Computed values

Within r²SCAN, a C_O center in quartz (O2Si) (space group P3221, trigonal) (charge -2, atom: O with 1 Si at 1.54 Å, 1.9 Å from the defect) is found to have an O Bader charge q (ground state) of -1.54 e and a Bader charge difference Δq of O (defective minus pristine crystal) of 0.08 e.

Within harmonic transition-state theory on RPBE//rev-vdW-DF2, the reaction MoCl2* → MoCl* + Cl* on Mo(110) precovered with 7.1 Cl per nm² (1.12 nm² cell) (remark: the layer rearranges into a higher form than its reference, and a lower one may exist; the saddle has no imaginary mode on a rigid slab) is found to have a log10(k_f/s⁻¹) at 200 °C of 6.5, a log10(k_f/s⁻¹) at 300 °C of 7.6, a log10(k_f/s⁻¹) at 400 °C of 8.3 and a log10 of the reverse rate constant in s⁻¹ at 300 °C, per site at unit coverages of 7.7.

Within r2SCAN-D4//ωB97X-D3(BJ), gaseous BiI3 (name: bismuth triiodide) (remark: not checked against measurements; probably a little low, as the bonds to iodine come out too short) is found to have a vertical electron affinity EA_v of 1.75 eV and a VDE (anion) of 3.45 eV.

SiH2Br_ad → SiHBr_ad + H_ad on TiSi2(021) (C49 phase, Si termination, axes b > c > a) was studied in optB88-vdW//rev-vdW-DF2 (remark: not checked against measurements), where its reaction energy relative to isolated adsorbed species, without coadsorbate interactions equals -0.13 eV.

gaseous Ti(MeCp)F3 (name: trifluoro(methylcyclopentadienyl)titanium) was studied in ωB97M-V without VV10//ωB97X-D3(BJ), where its dipole moment equals 4.01 D.

Within HSE06, a vacancy of Y in cubic Y2O3 (space group Ia-3) (charge 0, spin 1/2, on the Y site with 6 O at a mean 2.28 Å, about C2 symmetry, nucleus: O with 1 O at 1.32 Å and 2 Y at 2.57 to 2.61 Å, with the most spin, mean of 2 alike) is found to have a ¹⁷O Fermi contact term of -46.9 MHz, a ¹⁷O anisotropic hfi parameter (A∥ − a)/2 of -84.2 MHz, a spin-up minus spin-down electron count in the atom's Voronoi cell of 0.481 electrons, a spin-up minus spin-down s occupation in the atom's PAW sphere of 0.009 electrons and a net p-electron spin within the atom's projector augmented-wave sphere of 0.397 electrons.

dissociative ionization of gaseous RuCl(CO)4 to RuCl(CO)3⁺ + CO + 2e⁻ by electron impact was studied in ωB97M-V//ωB97X-D3(BJ) (remark: not checked against measurements), where its thermodynamic threshold (T = 0 K) equals 8.95 eV.

Within r²SCAN, a Zn atom (bonded to 4 O; 2.29 Å from the defect) at an O vacancy (charge +2; the missing O was bonded to 1 Ga and 3 Zn; nearest metals Ga at 2.1 Å, Zn at 2.2 Å, Zn at 2.3 Å, Zn at 2.7 Å and Zn at 3.2 Å) in amorphous mixed oxide of indium, gallium and zinc in the atomic proportions 2:1:2 (remark: such values missed their lab check; a learned potential made the glass; includes a lasting rearrangement of the glass) is found to have a ⁶⁷Zn quadrupole coupling constant (C_Q) of 15.8 MHz and an asymmetry parameter of the nuclear quadrupole interaction of 0.62.

Aniline adsorbed on bare Cu(100) (1.01 nm² cell, gas at 10 Pa) was studied in transition-state theory on optB88-vdW//r2SCAN+rVV10 (remark: not checked against measurements), where its lg θ_eq for molecular adsorption at 250 °C, with no reactions considered equals -5.1.

the aqueous conversion of [Sr(NO3)(H2O)8]⁺ (capped square antiprismatic, singlet, ligand bound by 1 O) to [Sr(NO3)(H2O)6]⁺ (dodecahedral, singlet, ligand bound by 2 O) (balanced by liquid water; ligand, in any protonation state: nitrate) was studied in LC-ωPBE-D3(BJ)/SMD//B3LYP-D4 with no outer waters (remark: not checked against measurements), where its standard Gibbs free energy change at 25 °C equals -22.6 kJ mol⁻¹.

Within PBEsol on r2SCAN geometries, an La atom inserted into amorphous Ta4N5 (relaxed from the largest voids, mean over sites) (remark: the same calculation in r2SCAN missed its lab check; a learned potential made the glass; other atoms move most in some hops; the glass settled further at some sites; single hops understate the barrier to diffusion) is found to have a lowest single-hop migration barrier of 2.18 eV and a dissolution energy at the saddle point of the lowest-barrier hop, relative to bulk La of 0.70 eV.

Within transition-state theory on optB88-vdW//r2SCAN+rVV10, the reaction [C2H5O]* + HfCp(NMe2)3 → NMe2* + [C2H5O]Hf(C5H5)(NMe2)2 (HfCp(NMe2)3 = (cyclopentadienyl)tris(dimethylamido)hafnium) at a full inhibitor layer of ethanol (bound by EtOH + OH* → C2H5O* + H2O; 5.9 per nm²), less one molecule per cell, on a-HfO2 (6.7 OH/nm²) (1.19 nm² cell, gas at 10 Pa) (remark: not checked against measurements; a higher saddle may lie on the way; from a constrained structure, not a true saddle; one patch of a glass that a learned potential made; the constraint may raise the top; with estimated vibrations) is found to have a log10 of the rate constant from the adsorbed state in s⁻¹ at 250 °C of -21.8.